DFT results

HSE06 on r2SCAN geometries gives an In atom (bonded to 5 O at 2.08 to 2.24 Å) in amorphous InGaZnO4 quenched at 3 K/ps (defect-free, melt-quenched sample 1) (remark: such values missed their lab check, which had only other elements; a learned potential made the glass) a C_Q (e²qQ/h) of ¹¹⁵In of 425 MHz. HSE06 on r2SCAN geometries gives an In atom (bonded to 6 O; 3.84 Å from the defect) at an O vacancy holding one H (charge +1; as H on metal; the missing O was bonded to 3 In; nearest metals In at 1.9 Å, In at 2.3 Å, In at 2.4 Å, In at 3.4 Å and In at 4.0 Å) in amorphous-phase In2O3 (remark: such values missed their lab check, which had only other elements; a learned potential made the glass) a C_Q (e²qQ/h) of ¹¹⁵In of -205 MHz. HSE06 on r2SCAN geometries gives an In atom (bonded to 6 O; to 5 O without the defect; 3.55 Å from the defect) at interstitial H (charge -1; as a hydroxyl; nearest metals In at 2.6 Å, Zn at 2.6 Å, In at 2.7 Å, In at 2.8 Å and Zn at 2.9 Å) in amorphous In-Ga-Zn oxide (In:Ga:Zn = 10:1:1) (remark: such values missed their lab check, which had only other elements; a learned potential made the glass; it may ionize in a larger cell; metals trap two of the electrons, and in HSE06 such forms are almost never as stable as charge +1; the sign means little, as η is near 1) a C_Q (e²qQ/h) of ¹¹⁵In of 252 MHz. LAK on r2SCAN geometries gives an In atom (bonded to 4 O at 2.05 to 2.12 Å) in amorphous In-Ga-Zn oxide (In:Ga:Zn = 2:1:1) (defect-free, quenched sample 5) (remark: such values missed their lab check, which had only other elements; a learned potential made the glass) a C_Q (e²qQ/h) of ¹¹⁵In of -312 MHz. HSE06 on r2SCAN geometries gives an In atom (bonded to 5 O; 2.50 Å from the defect) at an O vacancy holding one H (charge -1; as H on metal; the missing O was bonded to 3 In and 1 Ga; nearest metals Ga at 1.4 Å, In at 2.0 Å, In at 2.5 Å, In at 3.6 Å and Ga at 3.9 Å) in amorphous In-Ga-Zn-O (In:Ga:Zn = 3:1:1) (remark: such values missed their lab check, which had only other elements; a learned potential made the glass; metals trap two of the electrons, and in HSE06 such forms are almost never as stable as charge +1) a C_Q (e²qQ/h) of ¹¹⁵In of -225 MHz. HSE06 on r2SCAN geometries gives an In atom (neighbours O at 2.10, 2.21, 2.25 and 2.32 Å; H at 1.75 Å; nearest metal Ga at 3.06 Å; 1.75 Å from the defect) at interstitial H (charge -1; as H on metal; nearest metals In at 1.7 Å, In at 2.1 Å, Zn at 2.9 Å, Ga at 3.0 Å and In at 3.1 Å) in amorphous In-Ga-Zn-O (In:Ga:Zn = 4:2:3) (remark: such values missed their lab check, which had only other elements; a learned potential made the glass; usually not the lowest form at this charge) a C_Q (e²qQ/h) of ¹¹⁵In of -452 MHz and an asymmetry ηQ of the quadrupole coupling tensor of 0.35. LAK on r2SCAN geometries predicts that an In atom (bonded to 6 O; 2.85 Å from the defect) at interstitial H (charge +1; as a hydroxyl; nearest metals In at 2.7 Å, Ga at 2.7 Å, In at 2.7 Å, Ga at 2.8 Å and In at 2.9 Å) in amorphous In-Ga mixed oxide with a molar In-to-Ga ratio of 1:1 (remark: such values missed their lab check, which had only other elements; a learned potential made the glass; includes a lasting rearrangement of the glass) has a C_Q (e²qQ/h) of ¹¹⁵In of 197 MHz.